Computed values

SiO2 on Si(001), Si dangling bond (backed by three Si, a model of the Pb1 centre) near the interface, 0.6 Å into the Si from interface 2, total charge 0, reaction: Si-H + NH3 → Si-NH2 + H2 by HISS (remark: one path at one site in one model; an end point may not be fully relaxed; the path dips below its start; not checked against measurements) => reaction energy ΔE_r (E_FS − E_IS) -0.76 eV